DFT (PBE) gives MnFe2Co in F-43m a total magnetic moment per atom of 2.00 μB per atom.